dissociation of adsorbed AlCl$_{2}$ into adsorbed AlCl and Cl on Al/Co-terminated CoAl(110) with 5.5 preadsorbed P atoms per nm², surface cell area 0.91 nm²; optB88-vdW//rev-vdW-DF2 (remark: the same calculation in rev-vdW-DF2 missed its lab check on clean surfaces' barriers; the program warned about an electronic state; the saddle has no imaginary mode on a rigid slab; the surface itself rearranges); forward activation barrier from the adsorbed reactant 1.05 eV
SiCl$_{4}$* → SiCl$_{3}$* + Cl* on Si-terminated NbSi$_{2}$(10$\bar{1}$2) with 9.1 Cl nm⁻² preadsorbed, surface cell area 1.53 nm²; RPBE//rev-vdW-DF2 (remark: the surface itself rearranges; the layer rearranges into a lower form than its reference; the layer has a lower arrangement that the search missed; the barrier may be too high, as the path starts above the reactants' lowest state; counts from the reactant's rearranged layer; the top may be too high, as its layer is in a higher form than the reactant's; the search may have missed a lower arrangement of the layer; may include a further rebuilding of the surface; the barrier may be too low, as DFT didn't follow the whole path; the reactant is unbound in this method, so this means little); forward activation barrier from the adsorbed reactant 2.89 eV
HCHO(a) → HCO(a) + H(a) on the Ru(0001) surface with a preadsorbed chlorine density of 5.9 atoms/nm², surface cell area 1.02 nm²; optB88-vdW//rev-vdW-DF2 (remark: the same calculation in rev-vdW-DF2 missed its lab check on clean surfaces' barriers); forward activation barrier from the adsorbed reactant 0.24 eV; transition-state energy relative to the separately adsorbed products 0.68 eV; transition-state energy relative to that on the clean surface, both referenced to the gas phase 0.48 eV
H transfer from adsorbed SiH$_{2}$OH to the Mo/Si-terminated tetragonal MoSi$_{2}$(110) surface to give SiHOH* and H*; r2SCAN+rVV10//rev-vdW-DF2 (remark: the same calculation in rev-vdW-DF2 missed its lab check); forward activation barrier from the adsorbed reactant 0.87 eV
surface reaction MoO(acac)(ads) → Mo(acac)(ads) + O(ads) on Mo(110), acac: acetylacetonate; rev-vdW-DF2 (remark: this method missed its lab check); forward activation barrier from the adsorbed reactant 0.96 eV
the reaction HCOOH* → HCOO* + H* on Rh(211) precovered with 5.6 Cl per nm², 1.07 nm² cell; rev-vdW-DF2 (remark: this method missed its lab check on clean surfaces' barriers); forward activation barrier from the adsorbed reactant 0.55 eV; transition-state energy relative to the separately adsorbed products 0.71 eV; transition-state energy relative to that on the clean surface, both referenced to the gas phase 0.62 eV
the reaction IrCp(CO)2* → IrCp(CO)* + CO* on Ir(111) precovered with 3.7 NH per nm², 1.61 nm² cell; optB88-vdW//rev-vdW-DF2 (remark: the same calculation in rev-vdW-DF2 missed its lab check on clean surfaces' barriers; an adsorbate's ring lies on the surface, and has nearly left its metal; the layer has a lower arrangement that the search missed; the search may have missed a lower arrangement of the layer); forward activation barrier from the adsorbed reactant 0.46 eV
the reaction Hf(CH3O)(MeCp)* → Hf(CH3O)* + (MeCp)* on Si-terminated HfSi(210) (axes b < c < a); r2SCAN+rVV10//rev-vdW-DF2 (remark: the same calculation in rev-vdW-DF2 missed its lab check; DFT didn't follow the whole path); forward activation barrier from the adsorbed reactant 2.31 eV
surface reaction cyclo[CH(SiH$_{3}$)CHCHCHCH]* -> cyclo[CH(SiH$_{2}$)CHCHCHCH]* + H* on mixed Ni–Si-terminated NiSi(010) (cell setting with b < a < c); r2SCAN+rVV10//rev-vdW-DF2 (remark: the same calculation in rev-vdW-DF2 missed its lab check); forward activation barrier from the adsorbed reactant 0.12 eV; transition-state level on the energy profile, with the gas-phase reactant as zero -3.07 eV
cleavage of AlH$_{2}$I* into AlH$_{2}$* + I* on a D0₂₃ ZrAl$_{3}$(110) slab terminated by Al; RPBE//rev-vdW-DF2; forward activation barrier from the adsorbed reactant 0.18 eV; transition-state level on the energy profile, with the gas-phase reactant as zero -1.59 eV
the reaction RuO2* → RuO* + O* on Al/Ru-terminated RuAl(110); RPBE//rev-vdW-DF2; forward activation barrier from the adsorbed reactant 0.14 eV; transition-state level on the energy profile, with the gas-phase reactant as zero -3.58 eV
reaction Al(Me-amd)(CH$_{3}$)* → Al(CH$_{3}$)* + Me-amd* on Al-terminated Ni$_{2}$Al$_{3}$(10$\bar{1}$1), Me-amd: N,N'-dimethylacetamidinate; RPBE//rev-vdW-DF2; forward activation barrier from the adsorbed reactant 0.57 eV
reaction Co(iPr-dad)2* → Co(iPr-dad)* + iPr-dad* on Co/Si-terminated CoSi2(110), iPr-dad: 1,4-diisopropyl-1,4-diazabutadiene; r2SCAN+rVV10//rev-vdW-DF2 (remark: the same calculation in rev-vdW-DF2 missed its lab check); forward activation barrier from the adsorbed reactant 0.04 eV; transition-state level on the energy profile, with the gas-phase reactant as zero -1.70 eV
reaction Al(CH$_{3}$CH(CH$_{2}$)CH$_{3}$)2Cl* → Al(CH$_{3}$CH(CH$_{2}$)CH$_{3}$)2* + Cl* on Al/Cu-terminated η2-CuAl(001) (axes b < c < a); optB88-vdW//rev-vdW-DF2 (remark: the same calculation in rev-vdW-DF2 missed its lab check); forward activation barrier from the adsorbed reactant 0.49 eV; transition-state level on the energy profile, with the gas-phase reactant as zero -1.64 eV
CHNH$_{2}$* → NH$_{2}$* + CH* on Al-terminated NiAl(100); RPBE//rev-vdW-DF2; forward activation barrier from the adsorbed reactant 0.89 eV
reaction Cu(P(CH3)3)(acac)* → Cu(CH3C(O)CHC(CH2)O)(P(CH3)3)* + H* on Cu(111), acac: acetylacetonate; RPBE//rev-vdW-DF2 (remark: the reactant is unbound in this method, so this means little); forward activation barrier from the adsorbed reactant 1.40 eV
SiH$_{4}$* → SiH$_{3}$* + H* step on Si-terminated NiSi$_{2}$(111) at a PF$_{3}$ precoverage of 1.7 nm⁻², surface cell area 1.15 nm²; rev-vdW-DF2 (remark: this method missed its lab check on clean surfaces' barriers); forward activation barrier from the adsorbed reactant 0.73 eV; transition-state level on the energy profile, with the gas-phase reactant as zero 0.49 eV; transition-state energy relative to that on the clean surface, both referenced to the gas phase -0.11 eV
reaction Co(tmeda)Cl* → CoCl* + tmeda* on Co/Si-terminated CoSi(100), tmeda: tetramethylethylenediamine; rev-vdW-DF2 (remark: this method missed its lab check); forward activation barrier from the adsorbed reactant 0.65 eV
SiHCl$_{3}$(a) → SiCl$_{3}$(a) + H(a) on Si-terminated t-WSi$_{2}$(112) predosed to a coverage of 8.0 Cl atoms/nm², surface cell area 1.24 nm²; rev-vdW-DF2 (remark: this method missed its lab check on clean surfaces' barriers; the surface itself rearranges; the layer rearranges into a lower form than its reference; counts from the reactant's rearranged layer; the top may be too high, as its layer is in a higher form than the reactant's; may include a further rebuilding of the surface); forward activation barrier from the adsorbed reactant 2.95 eV
HfHNCl* → HfHCl* + N* on the Hf/N-terminated HfN(100) surface; rev-vdW-DF2 (remark: this method missed its lab check); forward activation barrier from the adsorbed reactant 3.10 eV
dissociation of adsorbed AlI$_{3}$ into adsorbed AlI$_{2}$ and I on Al/Sc-terminated Al$_{3}$Sc(111) with 7.7 preadsorbed Br atoms per nm², surface cell area 1.16 nm²; rev-vdW-DF2 (remark: this method missed its lab check on clean surfaces' barriers); forward activation barrier from the adsorbed reactant 1.53 eV; transition-state level on the energy profile, with the gas-phase reactant as zero 0.85 eV
surface reaction CH$_{3}$N(CH)CH$_{3}$* → N(CH$_{3}$)$_{2}$* + CH* on θ-phase CuAl$_{2}$(101) (Al/Cu termination); rev-vdW-DF2 (remark: this method missed its lab check); forward activation barrier from the adsorbed reactant 0.91 eV
reaction H2* → 2 H* on Si-terminated C54-TiSi2(111) precovered with 17.6 H per nm², surface cell area 1.36 nm²; rev-vdW-DF2 (remark: this method missed its lab check on clean surfaces' barriers; the surface itself rearranges; the layer has a lower arrangement that the search missed; the barrier may be too high, as the path starts above the reactants' lowest state; the layer rearranges into a higher form than its reference, and a lower one may exist; the search may have missed a lower arrangement of the layer; may include a further rebuilding of the surface; DFT didn't follow the whole path); forward activation barrier from the adsorbed reactant 0.56 eV; transition-state energy relative to the separately adsorbed products 0.98 eV
I atom transfer from adsorbed SiI$_{2}$OH to the Si-terminated Mo$_{5}$Si$_{3}$(110) surface, leaving SiIOH*; r2SCAN+rVV10//rev-vdW-DF2 (remark: the same calculation in rev-vdW-DF2 missed its lab check); forward activation barrier from the adsorbed reactant 0.33 eV
elementary step Si$_{3}$H$_{8}$* → SiH$_{3}$SiHSiH$_{3}$* + H* on RuSi(110) (CsCl structure, Ru/Si termination) precovered with 12.3 O nm⁻², surface cell area 0.97 nm²; rev-vdW-DF2 (remark: this method missed its lab check on clean surfaces' barriers; the surface itself rearranges; the layer rearranges into a lower form than its reference; an adsorbed state may be short-lived; it may split as it lands; the layer has a lower arrangement that the search missed; the barrier may be too high, as the path starts above the reactants' lowest state; counts from the reactant's rearranged layer; the top may be too high, as its layer is in a higher form than the reactant's; the search may have missed a lower arrangement of the layer; may include a further rebuilding of the surface; a lower path, on which other bonds change too, may exist); forward activation barrier from the adsorbed reactant 0.69 eV
the reaction H2* → 2 H* on Si-terminated TaSi2(10-12) precovered with 9.2 Cl per nm², 1.53 nm² cell; r2SCAN+rVV10//rev-vdW-DF2 (remark: the same calculation in rev-vdW-DF2 missed its lab check on clean surfaces' barriers; the surface itself rearranges; the layer rearranges into a lower form than its reference; the layer has a lower arrangement that the search missed; counts from the reactant's rearranged layer; the top may be too high, as its layer is in a higher form than the reactant's; may include a further rebuilding of the surface; the layer is metastable; getting through the layer probably has a higher barrier); forward activation barrier from the adsorbed reactant 0.31 eV
reaction W(C6H6)* → W(cyclo[CCHCHCHCHCH])* + H* on W(110); rev-vdW-DF2 (remark: this method missed its lab check; an adsorbate's ring lies on the surface, and has nearly left its metal); forward activation barrier from the adsorbed reactant 0.86 eV
the reaction CHCHCCHCH2CHC* → CCHCH2CHCCHC* + H* on Pt(111); r2SCAN+rVV10//rev-vdW-DF2 (remark: the same calculation in rev-vdW-DF2 missed its lab check); forward activation barrier from the adsorbed reactant 0.75 eV
reaction SiH2Cl2* → SiHCl2* + H* on Si-terminated PtSi(011) (axes b < a < c) precovered with 3.8 CH2CHCH2 per nm², surface cell area 1.58 nm²; RPBE//rev-vdW-DF2 (remark: the reactant is unbound in this method, so this means little); forward activation barrier from the adsorbed reactant 1.26 eV